Calculated properties

According to DFT-r2SCAN, a near-interface O vacancy in Al<sub>2</sub>O<sub>3</sub>/4H-SiC(0001) (2.9 Å into amorphous Al<sub>2</sub>O<sub>3</sub> from interface 1 (Si face, (0001), of 4H-SiC), site bonded to 3 Al) (remark: one site in one model; a metastable level in HSE06; the same calculation in HSE06 missed its lab check) has a Fermi level above the 4H-SiC VBM at which charge states +1 and 0 have equal formation energy of 0.55 eV. At the r2SCAN with HSE06 band edges + a polaron self-interaction correction level, the Li<sub>i</sub> defect in triclinic ordered Hf<sub>0.5</sub>Zr<sub>0.5</sub>O<sub>2</sub> in No. 2 (chemically ordered alloy) (remark: a lower state may be missing; the host's gap may be too narrow) shows a (0/1+) level relative to the valence band maximum of 4.88 eV and a (0/1+) level's depth below the conduction band minimum of 0.50 eV. According to rev-vdW-DF2//r2SCAN+rVV10, AlN(0001) with 75% of the surface Al atoms terminated by NH<sub>2</sub> and 25% by NH<sub>3</sub>, after replacement of 6.0 NH<sub>2</sub>/nm² with Cl (1.00 nm² surface cell) (remark: a rebuilt layer, which a real surface needn't reach; the polar slab has an unscreened field) has a ΔV<sub>vac</sub> relative to the unmodified surface, referenced to the bulk-like potential in the slab interior of 2.07 eV. According to scalar-relativistic r2SCAN, a free pair of neutral lithium and argon atoms (lowest-energy state found, with respect to the isolated atoms) (remark: not checked against measurements) has an interaction energy at a separation of 0.6 Å of 111.1 eV, an interaction energy at a separation of 0.7 Å of 74.27 eV, an interaction energy at a separation of 0.8 Å of 52.34 eV, an interaction energy at a separation of 0.9 Å of 37.17 eV, an interaction energy at a separation of 1 Å of 25.97 eV and an interaction energy at a separation of 1.1 Å of 17.82 eV. At the DFT-r2SCAN level, an In atom (neighbours O at 2.04, 2.07, 2.12 and 2.17 Å; nearest metal Zn at 2.95 Å; 2.57 Å from the defect) at an O vacancy (charge +1; the missing O was bonded to 4 In; nearest metals In at 2.0 Å, In at 2.3 Å, In at 2.4 Å, In at 2.6 Å and In at 3.7 Å) in amorphous multicomponent oxide with In, Ga and Zn cations in a mole ratio of 5:1:3 (remark: a learned potential made the glass; it may ionize in a larger cell; this form is never the stable one in HSE06) shows a s-orbital spin population in the atom's PAW sphere of 0.002 electrons, a p component of the local spin magnetization in the PAW sphere of 0.000 electrons and a local d spin magnetization in the PAW sphere of 0.001 electrons. At the transition-state theory on HSE06-D3(BJ)//r2SCAN+rVV10 level, Ge2H6 adsorbed on 2×1-reconstructed Ge(100) with both atoms of each dimer terminated by one H apiece (1.28 nm² supercell) (remark: not checked against measurements) shows a log10 k<sub>des</sub> (k<sub>des</sub> in s⁻¹) for desorption of the intact molecule at 150 °C of 10.2, a log10 k<sub>des</sub> (k<sub>des</sub> in s⁻¹) for desorption of the intact molecule at 250 °C of 11.3, a log10 k<sub>des</sub> (k<sub>des</sub> in s⁻¹) for desorption of the intact molecule at 350 °C of 12.0 and a log10 k<sub>des</sub> (k<sub>des</sub> in s⁻¹) for desorption of the intact molecule at 450 °C of 12.5. At the RPBE level, B<sub>2</sub>H<sub>6</sub> on clean NiSi(010) (Pnma setting, b the shortest axis) (molecularly adsorbed at 0.89 per nm²) (remark: not checked against measurements; the thin slab distorts; the surface is metastable, as it has a lower form; at best metastable, as a reacted form is lower in r2SCAN+rVV10; a bond of the surface opens) shows an adsorption energy, negative when adsorption is favourable of -0.14 eV. According to ωB97M-V without VV10//ωB97X-D3(BJ), gaseous Ga(SiH3)2 (name: bis(silyl)gallium) has a magnitude of the dipole moment of 0.31 D. At the ωB97M-V//ωB97X-D3(BJ) level, the gas-phase dissociation As(tBu)Cl2⁻ → As(tBu)Cl⁻ + Cl (remark: not checked against measurements) shows a reaction energy for dissociation at 0 K of 3.23 eV. At the PBEsol ΔSCF on HSE06 geometries level, an O atom (bonded to 3 Al at 1.79 to 1.84 Å; 2.5 Å from the defect's centre; 5.2 Å into the amorphous Al2O3 from the interface) at an O vacancy (charge -2; 4.4 Å into the amorphous Al2O3 from the interface) in a stack of Al<sub>2</sub>O<sub>3</sub> on SiO<sub>2</sub> (both amorphous) (remark: atoms' shifts narrowly missed their lab check; one small model of the interface; includes a wider rearrangement of the stack) shows a defect-induced shift in the O 1s binding energy of the same atom of -1.04 eV, an O 1s initial-state shift referenced to the same atom without the defect of -0.80 eV and a screening part of the defect-induced O 1s core-level shift (same atom, with vs. without the defect) of -0.24 eV. At the DFT-r2SCAN level, brittle cleavage on a (0001) plane containing an interstitial hydrogen layer in hexagonal SiC in No. 186 (4H crystal, H sheet density 24.4 × 10¹⁴ cm⁻² (2 per primitive planar cell), no net cell charge, split between atomic layers 1.89 Å apart, exposing Si on one face and C on the other) (remark: not checked against measurements; may depend on the slab's thickness; the guests by themselves already part the crystal) shows an E<sub>seg</sub> per H atom (bulk → relaxed cleavage surface, negative values weaken cohesion) of -1.77 eV, a relative change in relaxed cleavage energy compared with the pristine crystal of -98.9 % and an ideal work of separation to form two relaxed surfaces of 0.080 J/m^2. According to HSE06 (partly with r2SCAN force constants) + T-matrix and Boltzmann transport, the B<sub>Ga</sub> defect in ZB GaAs (charge state 0, 1×10²⁰ defects per cm³) (remark: the same calculation in r2SCAN missed its lab check) has a mean defect-induced phonon scattering rate at 0.5 THz of 0.016 ns⁻¹, a mean defect-induced phonon scattering rate at 1 THz of 0.30 ns⁻¹, a mean defect-induced phonon scattering rate at 1.5 THz of 2.2 ns⁻¹, a mean defect-induced phonon scattering rate at 2 THz of 15 ns⁻¹, a mean defect-induced phonon scattering rate at 3 THz of 71 ns⁻¹ and a mean defect-induced phonon scattering rate at 4 THz of 96 ns⁻¹. At the DFT-HSE06 level, hexagonal IrSb in No. 194 (structure optimized with r2SCAN) (remark: the lattice has imaginary phonons at 295 K in one or more functionals) shows a ρ₀λ product along a (constant mean free path approximation) of 9.93 ×10⁻¹⁶ Ω m², a ρλ along the c axis at constant λ of 10.7 ×10⁻¹⁶ Ω m² and a ρλ (constant λ, from direction-averaged σ) of 10.2 ×10⁻¹⁶ Ω m². According to r2SCAN with half a core hole, an O atom (neighbours Ga at 1.90 Å (which has 4 O), Zn at 2.02 Å (5 O), Zn at 2.07 Å (4 O), Zn at 2.10 Å (5 O); 3.96 Å from the defect) at an O vacancy (charge 0; the missing O was bonded to 1 In, 1 Ga and 1 Zn; nearest metals Ga at 1.4 Å, Zn at 1.5 Å, In at 2.8 Å, Ga at 3.3 Å and Zn at 3.5 Å) in amorphous multicomponent oxide with In, Ga and Zn cations in a mole ratio of 1:1:4 (1 eV broadening applied, energy calibrant: measured ZnO peak) (remark: such values missed their lab check; a learned potential made the glass) has an O K-edge absorption onset at a cross section of 0.25 Mb of 532.18 eV, a spectral centroid E<sub>c</sub> of the oxygen K-edge absorption in the range 528 to 548 eV of 538.74 eV, a position of the 1st of 2 absorption peaks at the O K edge of 534.8 eV and an O K-edge NEXAFS peak energy (2nd peak out of 2) of 537.9 eV. At the optB88-vdW//PBE0-D3(BJ) level, the gas-phase reaction HiPr-amd → CH3CH(CH3)NHC(CH3)N + CH3CHCH3 (HiPr-amd: N,N'-diisopropylacetamidine) (remark: not checked against measurements) shows an enthalpy change for the reaction at 298 K of 307.5 kJ/mol. At the r2SCAN+rVV10 level, H<sub>2</sub> on an initially clean (111) surface of Cu<sub>2</sub>O (molecularly adsorbed at 0.81 per nm²) (remark: distant slab atoms move, so it may depend on the cell's size; the surface is metastable, as it has a lower form) shows an adsorption energy, negative when adsorption is favourable of -0.43 eV. According to LAK on r2SCAN geometries, an In atom (bonded to 6 O at 2.08 to 2.51 Å) in amorphous ternary oxide containing indium and gallium in a mole ratio of 2 to 1 (defect-free, melt-quenched sample 1) (remark: such values missed their lab check, which had only other elements; a learned potential made the glass; the sign means little, as η is near 1) has a C_Q(¹¹⁵In) of 200 MHz. At the r2SCAN+rVV10 level, the reaction O-H* + Zr(NMe2)4 → O-Zr(NMe2)3* + HNMe2 (first ligand exchange) on hydroxylated monoclinic ZrO2(-111), with 4.5 bridging OH per nm² (1.33 nm² cell) shows a ZPE contribution to the surface reaction barrier E<sub>a</sub>, referenced to the adsorbed reactant of -0.13 eV, a difference in zero-point energy between the transition state and the separated reactants of -0.05 eV, a change in zero-point energy on adsorption, before reaction of 0.07 eV and a ZPE(separated products) − ZPE(separated reactants) of 0.02 eV. At the optB88-vdW//rev-vdW-DF2 level, CHCN* → CH* + CN* on Mo(110) (remark: the same calculation in rev-vdW-DF2 missed its lab check) shows a forward barrier E<sub>a</sub>,fwd, referenced to the adsorbed reactant of 0.43 eV. According to optB88-vdW//rev-vdW-DF2, c-CCH(O)CHCCHCH/W(110) (remark: the same calculation in rev-vdW-DF2 missed its lab check) has a formation energy (gas-phase references: H<sub>2</sub>O, CH<sub>4</sub>, H<sub>2</sub>) of 5.12 eV. At the CCSD(T)//ωB97X-D3(BJ) level, gas-phase dissociative attachment (e + GaF(NH<sub>2</sub>) → NH<sub>2</sub>⁻ + GaF) (remark: not checked against measurements) shows a 0 K thermochemical threshold energy of 0.47 eV. At the RPBE//r2SCAN+rVV10 level, tetrakis(dimethylamido)titanium adsorbed on clean Ru(0001) surface (1.01 nm² supercell) (remark: not checked against measurements; crowded by its periodic images) shows a ΔE<sub>ads</sub> for the molecularly adsorbed state (negative = stable) of 0.55 eV. According to DFT-r2SCAN, an O atom (bonded to 1 In, 1 Ga and 2 Zn at 1.85 to 2.21 Å) in amorphous multicomponent oxide with In, Ga and Zn cations in a mole ratio of 1:1:2 (defect-free, melt-quenched sample 1) (remark: such values missed their lab check; a learned potential made the glass) has a ¹⁷O C_Q of 3.58 MHz and a η<sub>Q</sub> of 0.24. At the rev-vdW-DF2 level, Al(N(CH3)2)(Me-amd) adsorbed on Al/Ni-terminated NiAl(110) (Me-amd: N,N'-dimethylacetamidinate) shows a nearest surface Ni distance from adsorbate Al of 2.36 Å, a nearest-neighbour distance from adsorbate Al to surface Al of 2.81 Å, a nearest surface Al distance from adsorbate N of 2.06 Å, an Al–N bond length in the adsorbate of 1.94 Å, a longest C-N bond length in the adsorbate of 1.48 Å and an Al–C bond length in the adsorbate of 2.35 Å.